| Compound | System | Functional | Result |
|---|---|---|---|
| polar orthorhombic (Pca21) Hf0.5Zr0.5O2 with Sr on 3.12% of the cation sites and compensating vacancies on 1.56% of the O sites | (111) film at -1% biaxial strain, one quasi-random Zr16Hf15SrO63 cell | r2SCAN+rVV10 | mean polar displacement of the anions from their fluorite sites 0.287 Å; mean in-plane stress (positive if tensile) -3.9 GPa |
| polar o-ZrO2 with 6.25% of the cations replaced by La and 1.56% of the O sites left vacant as compensation | (001) film at -1% biaxial strain, one quasi-random Zr30La2O63 cell | r2SCAN+rVV10 | mean polar displacement of the anions from their fluorite sites 0.284 Å |
| polar orthorhombic (Pca21) HfO2 with Eu on 12.5% of the cation sites and compensating vacancies on 3.12% of the O sites | stress-free, one quasi-random Hf28Eu4O62 cell | r2SCAN+rVV10 | mean polar displacement of the anions from their fluorite sites 0.244 Å |
| polar orthorhombic (Pca21) HfO2 with Y on 3.12% of the cation sites and F on 1.56% of the anion sites | stress-free, one quasi-random Hf31YO63F cell | r2SCAN+rVV10 | mean polar displacement of the anions from their fluorite sites 0.285 Å |